Calculated properties

According to RPBE//rev-vdW-DF2, the reaction H2O* → OH* + H* on Ru(0001) precovered with 1.3 dmpd per nm² (1.59 nm² cell, dmpd: 2,4-dimethylpentadienyl) has a forward barrier E_a,fwd, referenced to the adsorbed reactant of 0.75 eV and a reverse activation barrier from the separately adsorbed products of 0.97 eV.

According to rev-vdW-DF2, the reaction Ti(N(CH3)2)2(NH3)Cl2* → Ti(N(CH3)2)2(NH2)Cl2* + H* on N/Ti-terminated TiN(100) (remark: this method missed its lab check) has a forward barrier E_a,fwd, referenced to the adsorbed reactant of 1.33 eV.

According to RPBE//rev-vdW-DF2, the reaction HCl* → Cl* + H* on Al-terminated D023-ZrAl3(110) has a forward barrier E_a,fwd, referenced to the adsorbed reactant of 0.21 eV and a transition-state energy referenced to the vapour-phase reactant of 0.17 eV.

According to optB88-vdW//rev-vdW-DF2, the dissociation of Ti(CH₃)Cl₃* into Ti(CH₃)Cl₂* and Cl* on the Si-terminated C54 TiSi₂(111) surface precovered with 5.9 I atoms/nm² (slab cell with a surface area of 1.36 nm²) (remark: the same calculation in rev-vdW-DF2 missed its lab check on clean surfaces' barriers; an adsorbed state may be short-lived; the layer has a lower arrangement that the search missed) has a forward barrier E_a,fwd, referenced to the adsorbed reactant of 0.39 eV.

According to RPBE//rev-vdW-DF2, the reaction CH3OH* → CH2OH* + H* on Rh(211) precovered with 1.7 (EtCp) per nm² (1.78 nm² cell) has a forward barrier E_a,fwd, referenced to the adsorbed reactant of 0.74 eV and a reverse activation barrier from the separately adsorbed products of 0.86 eV.

According to rev-vdW-DF2, the cleavage of CH₃I* into CH₃* and I* on Al/Cu-terminated η2-CuAl(001) (setting with b shortest and a longest) (remark: this method missed its lab check) has a forward barrier E_a,fwd, referenced to the adsorbed reactant of 0.45 eV and a transition-state energy referenced to the vapour-phase reactant of -0.15 eV.

According to r2SCAN+rVV10//rev-vdW-DF2, the surface reaction Si₂H₆(a) → SiH₃SiH₂(a) + H(a) on the Si termination of Mo₃Si(110) in the presence of 8.9 preadsorbed Si atoms per nm² (slab cell with a surface area of 1.35 nm²) (remark: the same calculation in rev-vdW-DF2 missed its lab check on clean surfaces' barriers) has a forward barrier E_a,fwd, referenced to the adsorbed reactant of 0.42 eV, a reverse activation barrier from the separately adsorbed products of 1.65 eV and a transition-state energy referenced to the vapour-phase reactant of 0.00 eV.

At the rev-vdW-DF2 level, the reaction SiCl3I* → SiCl3* + I* on Co/Si-terminated CoSi2(110) (remark: this method missed its lab check) shows a forward barrier E_a,fwd, referenced to the adsorbed reactant of 0.32 eV and a transition-state energy referenced to the vapour-phase reactant of -0.39 eV.

According to rev-vdW-DF2, cyclo[CCHCHCHCHCH]* -> CHCHCHCHCHC* on Al/Ru-terminated RuAl(110) (remark: this method missed its lab check) has a forward barrier E_a,fwd, referenced to the adsorbed reactant of 0.58 eV.

At the RPBE//rev-vdW-DF2 level, the elementary step HCOOH* → COOH* + H* on Ir(211) precovered with 1.6 cyclopentadienyl groups per nm² (slab cell with a surface area of 1.82 nm²) shows a forward barrier E_a,fwd, referenced to the adsorbed reactant of 0.20 eV and a reverse activation barrier from the separately adsorbed products of 1.35 eV.

At the optB88-vdW//rev-vdW-DF2 level, dissociation of adsorbed CH₃CH(CH₃)NC(CH₃)NC(CH₃)CH₃ into adsorbed CH₃CH(CH₃)NC(CH₃)N and CH₃CCH₃ on the (101) surface of θ-CuAl₂, Al/Cu-terminated (remark: the same calculation in rev-vdW-DF2 missed its lab check) shows a forward barrier E_a,fwd, referenced to the adsorbed reactant of 0.87 eV and a transition-state energy referenced to the vapour-phase reactant of -1.50 eV.

According to r2SCAN+rVV10//rev-vdW-DF2, the surface reaction Si₂H₆(a) → SiH₃SiH₂(a) + H(a) on the Si termination of TaSi₂(101̄2) in the presence of 11.8 preadsorbed Si atoms per nm² (slab cell with a surface area of 1.53 nm²) (remark: the same calculation in rev-vdW-DF2 missed its lab check on clean surfaces' barriers) has a forward barrier E_a,fwd, referenced to the adsorbed reactant of 0.61 eV, a reverse activation barrier from the separately adsorbed products of 2.07 eV and a transition-state energy referenced to the vapour-phase reactant of 0.16 eV.